DFT results

| Crystal | Space group | Theory | Lowest optical phonon at the zone centre (negative if imaginary) [cm⁻¹] |
|---|---|---|---|
| rhombohedral Hf-Ru-Al compound Hf3Ru4Al | R-3m | HSE06 | 115.0 |